Y4Ga2O9 (yttrium gallium oxide) (P2_1/c, monoclinic)
functional: r2SCAN meta-GGA
shear elastic modulus: 63 GPa
tensile modulus: 163 GPa